Computed values

formula	space group	theory	atomic volume [Å^3/atom]
Be<sub>8</sub>HfTi<sub>3</sub>	#69	r²SCAN+SOC	11.8